[LAK ΔSCF on r2SCAN geometries] amorphous In-Ga-O with In:Ga = 1:1, In atom (neighbours O at 2.03, 2.07, 2.09, 2.16 and 2.25 Å; nearest metal In at 3.15 Å; 2.83 Å from the defect) at interstitial H (charge +1; as a hydroxyl; nearest metals In at 2.6 Å, Ga at 2.8 Å, In at 2.8 Å, Ga at 3.0 Å and Ga at 3.0 Å) (remark: not checked against measurements; a learned potential made the glass; without the cell's charged background, about 0.2 eV higher per unit of positive charge): In 3d core-level binding energy shift relative to the In average in the defect-free film = 0.42 eV
[scalar-relativistic LDA] isolated Be⁰–Fe⁰ atom pair, lowest state found, impact parameter b = 0, vs. Ecm (remark: not checked against measurements): internuclear separation at closest approach for E = 1000 eV = 0.2879 Å, internuclear separation at closest approach for E = 3000 eV = 0.1727 Å
[r2SCAN] amorphous form of InGaZnO4, O atom (bonded to 2 In, 1 Ga and 1 Zn; 2.80 Å from the defect) at an O vacancy holding one H (charge +1; as H on metal; the missing O was bonded to 3 In and 1 Ga; nearest metals Ga at 1.9 Å, In at 2.2 Å, In at 2.4 Å, In at 2.6 Å and Ga at 3.6 Å) (remark: not checked against measurements; a learned potential made the glass; without the cell's charged background, about 0.2 eV higher per unit of positive charge; with the core hole its sign may differ): O 1s XPS binding energy shift (initial-state approximation) referenced to the mean of all O sites in the defect-free film = -0.33 eV, initial-state contribution to the O 1s binding energy shift, referenced to the same atom with no defect present = 0.16 eV
[HSE06 on r2SCAN+rVV10 geometries] free-standing (001) slab of tetragonal (P42/nmc) HfO2 with 8 cation layers, Miller indices refer to a 3.6 × 3.6 × 5.2 Å cell, 2 O per 25 Å² cell on each surface replaced by 2 F each (remark: not checked against measurements; the film left that phase as it relaxed, and what it became depends on the search): surface excess energy per unit area, averaged over the top and bottom surfaces and referenced to the crystal and free HF and H2O at 0 K = -1.204 J/m^2, relative energy (references: monoclinic P21/c bulk, free HF and free H2O, 0 K) = -84.2 meV per cation, reaction energy ΔEr of the pristine film with HF, releasing H2O, per O replaced by 2 F (negative if favourable) = -2.012 eV, unsigned vacuum potential jump ΔV_vac between opposite faces = 0.00 eV
[r2SCAN+rVV10] SiH3(NMe2) adsorbed on W(110), with half a layer of O in threefold hollows (2×1), 0.88 intact molecules per nm² (remark: partly dissociated, with a bond stretched by over 18%; at best metastable, as a reacted form is lower in r2SCAN+rVV10): min. d(Si–W), adsorbate Si to surface W = 2.52 Å, min. d(H–W), adsorbate H to surface W = 1.83 Å, largest Δr(Si–H) upon adsorption = 0.306 Å, largest Δr(Si–N) upon adsorption = 0.024 Å, largest Δr(C–N) upon adsorption = 0.012 Å
[r2SCAN] amorphous mixed oxide of indium, gallium and zinc in the atomic proportions 1:3:6, Zn atom (neighbours O at 1.88, 1.93 and 2.00 Å; nearest metal Zn at 2.63 Å; 1.56 Å from the defect) at an O vacancy holding one H (charge 0; as H on metal; the missing O was bonded to 1 Ga and 3 Zn; nearest metals Zn at 1.6 Å, Zn at 1.7 Å, Zn at 1.8 Å, Zn at 3.5 Å and Zn at 3.5 Å) (remark: a learned potential made the glass; this form is never the stable one in HSE06): integrated s spin density within the atom's PAW sphere = 0.012 electrons, α minus β p-electron population in the atom's PAW sphere = 0.034 electrons, d contribution to the atomic spin moment inside the PAW sphere = 0.030 electrons
[scalar-relativistic r2SCAN] an isolated pair of neutral Sr and Y atoms, lowest electronic state found, classical scattering by the repulsive part of the potential, Sr striking Y at rest, by laboratory energy (remark: not checked against measurements): elastic stopping cross section at 199 eV = 513 eV Å², elastic stopping cross section at 596 eV = 933 eV Å², elastic stopping cross section at 1986 eV = 1610 eV Å², elastic stopping cross section at 5957 eV = 2500 eV Å²
[PBEsol on r2SCAN+rVV10 geometries] free-standing brookite TiO2(210) slab with 4 cation layers, Miller indices referred to a 9.2 × 5.4 × 5.1 Å cell, clean surface (remark: not checked against measurements): surface formation energy (mean of both faces) = 0.79 J/m^2, unsigned vacuum potential jump ΔV_vac between opposite faces = 0.00 eV